LAK on r²SCAN geometries gives a Ga atom (bonded to 5 O; 3.22 Å from the defect) at interstitial H (charge -1; as H on metal; nearest metals Ga at 1.6 Å, Ga at 1.8 Å, Ga at 2.9 Å, Ga at 3.1 Å and In at 3.2 Å) in amorphous In-Ga oxide (In:Ga = 1:2) (remark: such values missed their lab check; a learned potential made the glass; usually not the lowest form at this charge; includes a lasting rearrangement of the glass) a ⁷¹Ga quadrupolar coupling constant C_Q of 9.3 MHz.
HSE06 on r²SCAN geometries predicts that an In atom (bonded to 6 O; 2.70 Å from the defect) at an O vacancy holding two H (charge +2; as one H on metal and a hydroxyl; the missing O was bonded to 2 In and 2 Zn; nearest metals In at 1.9 Å, Zn at 2.1 Å, Zn at 2.2 Å, Ga at 3.1 Å and In at 3.2 Å) in a-In–Ga–Zn–O with cation ratio In:Ga:Zn = 1:1:4 (remark: such values missed their lab check, which had only other elements; a learned potential made the glass; the sign means little, as η is near 1) has a ¹¹⁵In quadrupole coupling C_Q (eQV_zz/h) of 243 MHz.
DFT-HSE06 gives monoclinic Hf0.5Zr0.5O2, space group P21/c, doped with silver (6.25% of cation sites) and containing 4.69% compensating oxygen vacancies (zero stress, one Hf15Zr15Ag2O61 special quasirandom structure (SQS)) (remark: not checked against measurements) a theoretical energy gap (counting any defect levels) of 3.89 eV.
LC-ωPBE-D3(BJ)/SMD//B3LYP-D4 predicts that the oxidation of the Ge–H bond in the Ge cluster model Ge(GeH3)F2-H by peracetic acid in aqueous solution (3 extra explicit H2O, [etchant] = 1 M, multistep oxidation pathway) (remark: this method missed its lab check) has a free energy of the pre-reaction complex with respect to the isolated reactants at 25 °C of 26.6 kJ mol⁻¹, a Gibbs free energy of the intermediate (adduct) relative to the separated reactants at 25 °C of 43.1 kJ mol⁻¹, a TS2 free energy relative to the sum of the isolated reactants (H-O forms as Ge-H and O-O break with H transfer, T = 25 °C) of 147.0 kJ mol⁻¹ and a product-complex free energy at 25 °C, referenced to the free reactants of -370.0 kJ mol⁻¹.
ωB97X-D3(BJ) gives the protolytic ligand exchange Rh(Me-amd)(CO)2 + N2H4 → Rh(NH2NH)(CO)2 + HMe-amd in the gas phase (HMe-amd: N,N'-dimethylacetamidine, Me-amd: N,N'-dimethylacetamidinate) an internuclear separation of the reacting Rh–N bond in the first reactant of 2.07 Å, a first-reactant Mayer bond order for the Rh–N bond that undergoes reaction of 0.93, a q(Rh) (Hirshfeld, reactant 1) of 0.22 e, a length of the hydrogen–nitrogen bond that reacts in the second reactant of 1.02 Å and a MBO of the reacting H–N bond in reactant 2 of 0.99.
RPBE predicts that oxygen vacancy near the a-ZrO2/a-Al2O3 interface (5.4 Å into the amorphous ZrO2 from interface 1, total charge 0, reaction: the O vacancy + H2 → 2 H on its cations) (remark: one path at one site in one model; the H2 is bound to the site; a doubtful saddle; no saddle lies above both ends; more than one step, with one saddle converged; not checked against measurements) has a TS energy referenced to the separated reactants, neutral site and gas-phase H2 of 0.42 eV.
PBEsol (partly with r²SCAN force constants) + T-matrix and Boltzmann transport gives a Co-for-Hf substitution in monoclinic HfO2 (charge -2, 3 unpaired electrons, no free-carrier scattering, 1×10²⁰ defects/cm³, axes a < b < c) (remark: the same calculation in r2SCAN missed its lab check on dopants that give free carriers; the defect's scattering is probably a little low; leaves out scattering by the defect's spin or reorientation; the host's anharmonic force constants fit less well than usual) a lattice thermal conductivity along the a axis at room temperature of 11.0 W/(m·K), a lattice thermal conductivity along the b axis at room temperature of 12.6 W/(m·K) and a lattice thermal conductivity perpendicular to the ab plane at room temperature of 9.62 W/(m·K).
r²SCAN+rVV10 gives antipolar orthorhombic ZrO2 (Pbca) with Al substituting 12.5% of cation sites and 3.12% compensating O-site vacancies, dopants ordered plane by plane into adjacent cation planes perpendicular to the polar phase's b axis (no applied stress or strain, modeled with a Zr28Al4O62 cell) an average Bader charge per Al atom of 2.59 e, an average Bader charge per Zr atom of 2.68 e and an average Bader charge per O atom of -1.38 e.
r²SCAN on HSE06 geometries gives a pair made of a N-for-O substitution and an Y-for-Ge substitution in α-quartz GeO2 (charge state +1, total spin 1/2, approximate point group C1) (remark: a lower, rearranged state exists) a spin population summed over all Ge atoms of 0.00 electrons, a spin population summed over all N atoms of 0.68 electrons, a spin population summed over all O atoms of 0.32 electrons and a spin population summed over all Y atoms of 0.00 electrons.
r²SCAN+rVV10//rev-vdW-DF2 gives loss of one Cl atom from adsorbed SiCl2F to the surface, forming SiClF* and Cl*, on Si-terminated Mo5Si3(110) (remark: not checked against measurements) an energy of reaction with all species adsorbed separately of -0.74 eV.
r²SCAN on HSE06 geometries predicts that the Sb–vacancy pair (E center) in Ge-I (at the measured lattice, charge -1, spin 1, about C3v symmetry, nucleus: Ge with 4 Ge at 2.45 to 2.48 Å, 4.26 Å from the atom with the most spin, mean of 6 alike) (remark: the ground state is unsure; probably depends on the cell's size) has an integrated spin magnetization in the atom's Voronoi volume of 0.035 electrons.
r²SCAN+rVV10 predicts that antipolar orthorhombic (Pbca) ZrO2 with S on 1.56% of the anion sites (no applied stress or strain, modeled with a Zr32O63S cell) has a cell volume per cation of 33.95 Å3.